Compound, Symmetry, System, Method, Remark, E_surf [J m⁻²], experiment
Cu3Ga, P63/mmc, "(0001) surface, 8.5 Å film", DFT (PBE), -, 1.08, -
Si5C2Ge3, "I-4m2, tetragonal", "(100) facet, 3.6-Å-thick slab", DFT (PBEsol), -, 0.92, -
6H-ZnS, "P63mc, hexagonal", "(10-10) facet, 10.9-Å-thick slab", DFT (PBEsol), -, 0.88, -
GdN, Fm-3m, "(001) surface, 12.2 Å film", DFT (PBEsol), doubtful: it includes the strain energy of another functional's geometry, 0.98, -
ZnSiP2, "P3m1, trigonal", "(11-20) facet, 7.5-Å-thick slab", MACE-MPA-0 (machine-learned potential), -, 0.45, -
Ca3Cu2O4Cl2, "I4/mmm, tetragonal", "(101) facet, 3.8-Å-thick slab", r2SCAN meta-GGA, doubtful: it includes the strain energy of another functional's geometry, 0.92, -
rutile TiO2, "P42/mnm, tetragonal", "(001) facet, 4.4-Å-thick slab", SevenNet-l3i5 (machine-learned potential), -, 1.82, "TiO2 (rutile, P42/mnm): mean surface energy 2.2 J/m² (anhydrous surface)"
TlYS2, "R-3m, rhombohedral", "(11-20) facet, 5.9-Å-thick slab", vdW-DF-C09, -, 1.04, -
β-Si3N4, -, "(0001) facet, 7.3-Å-thick slab", DFT (PBEsol), doubtful: it includes the strain energy of another functional's geometry, 2.88, Si3N4 (phase not stated): mean surface energy 1.8 J/m² (clean powder surface)
Ga2AlAsSb2, "Imm2, orthorhombic", "(100) facet, 8.5-Å-thick slab", LAK, doubtful: it includes the strain energy of another functional's geometry, 0.61, -
PbSiC2, P3m1, "(11-20) surface, 5.1 Å film", DFT (PBE), -, 0.82, -
bcc W, -, "(111) facet, 3.6-Å-thick slab", SevenNet-0 (machine-learned potential), -, 4.81, W (Im-3m): mean surface energy 2.8 J/m² (crystal-vapor)
stishovite (SiO2), -, "(001) facet, 4.0-Å-thick slab", RPBE, doubtful: it includes the strain energy of another functional's geometry, 2.74, "SiO2 (amorphous): mean surface energy 0.259 J/m² (296 K, surface enthalpy, dried precipitated silica gel, heat of solution calorimetry)"
chalcostibite CuSbS2, Pnma, "(010) surface, 3.8 Å film", PET-MAD-S 1.6 (machine-learned potential), -, 0.22, -
ThGe2, "Cmmm, orthorhombic", "(100) facet, 4.0-Å-thick slab", DFT (PBEsol), -, 1.26, -
Li3Ag, "P63/mmc, hexagonal", "(0001) facet, 11.6-Å-thick slab", PET-OMAD-S (machine-learned potential), -, 0.60, -